{"formula": "TiMoAl4", "case": "(001) film, about 12 Å thick ({001} on the underlying tetragonal axes), with Nb for the outermost Ti", "xc": "MS1", "electronic density of states near the Fermi level (within about 0.2 eV) [states/eV per atom]": 0.646}
{"formula": "VCoAs", "case": "(110)-oriented film, slab thickness of about 8 Å, indexed in the ordered cell, Co atoms nearest the surface replaced with Ru", "xc": "DFT-PBEsol", "electronic density of states near the Fermi level (within about 0.2 eV) [states/eV per atom]": 0.545, "spin polarisation near the Fermi level [%]": 18.16, "maximum spin magnetic moment on a single atom [μ_B]": 0.360}
{"formula": "Ga3AlP2SbAs", "sg": "P1, #1", "xc": "DFT (r2SCAN)", "hole effective mass (harmonic mean over directions) [m₀]": 0.192, "mixing energy relative to Ga3AlP2Sb2 and Ga3AlP2As2 in the Pm structure [meV atom⁻¹]": 12.84}
{"formula": "HfInSe2", "sg": "R3m", "case": "neutral Se vacancy (site 1 of 2), 28-atom cell, from the pure elements", "xc": "PET-OMAD-S (machine-learned potential)", "energy of formation [eV]": 3.51}
{"formula": "In3PAs2", "sg": "P-3m1", "case": "(10-10) surface, 13.7 Å film", "xc": "HISS", "remark": "doubtful: it includes the strain energy of another functional's geometry", "surface energy γ [J/m^2]": 0.67}
{"formula": "NaAlP2Se6", "case": "neutral antisite aluminum on the sodium sublattice in a sheet, calculated in a cell of 40 atoms", "xc": "HISS", "E_vac − E_CBM [eV]": 3.90}
{"formula": "CoIn6", "sg": "P4/mmm, #123", "case": "zinc replacing indium (site 1 of 3), on 1 of 24 sublattice sites", "xc": "DFT (LDA)", "electronic density of states near the Fermi level (within about 0.4 eV) [states/eV per atom]": 0.592}
{"formula": "Ti3Mo13", "sg": "Amm2", "case": "neutral Mo vacancy (site 4 of 7), 32-atom cell, Ti-rich", "xc": "DFT (r2SCAN)", "energy of formation [eV]": 3.74}